First-principles data

Q: What does r2SCAN+U give for NbMnF₆ [Fm-3m]?
A: The minimum niobium–fluorine bond distance d_min is 1.98 Å and the minimum manganese–fluorine bond distance d_min is 2.11 Å.

Task: estimate the r2SCAN meta-GGA result for Cu₂Zr₂Mg [P4/mbm].
Answer: NN Cu–Cu separation 2.56 Å, minimum zirconium–copper bond distance d_min 2.71 Å and minimum magnesium–copper bond distance d_min 2.91 Å

Q: What does r2SCAN meta-GGA give for Ag₄MgSr₂Ge₃ [P-4m2]?
A: The minimum silver–germanium bond distance d_min is 2.57 Å, the minimum magnesium–silver bond distance d_min is 2.71 Å and the minimum strontium–germanium bond distance d_min is 3.35 Å.

Task: estimate the r2SCAN meta-GGA result for Bi₂VTi₄ [I4/mcm].
Answer: minimum titanium–vanadium bond distance d_min 2.57 Å and minimum titanium–bismuth bond distance d_min 2.91 Å

Task: estimate the r2SCAN meta-GGA result for Y₃CBi [Cmcm].
Answer: minimum yttrium–carbon bond distance d_min 2.51 Å and minimum yttrium–bismuth bond distance d_min 3.24 Å

Task: estimate the r2SCAN+U result for Ba3Fe2PtO9 [P63mc].
Answer: minimum iron–oxygen bond distance d_min 1.85 Å, minimum platinum–oxygen bond distance d_min 1.98 Å and minimum barium–oxygen bond distance d_min 2.85 Å

Task: estimate the r2SCAN meta-GGA result for ScTbGe₂O₇ [C2].
Answer: minimum germanium–oxygen bond distance d_min 1.74 Å, minimum scandium–oxygen bond distance d_min 2.08 Å and minimum terbium–oxygen bond distance d_min 2.23 Å

Q: What does r2SCAN+rVV10 give for C₁₃H₁₆Ru [P-1]?
A: The minimum carbon–hydrogen bond distance d_min is 1.08 Å, the NN C–C separation is 1.41 Å and the minimum ruthenium–carbon bond distance d_min is 2.12 Å.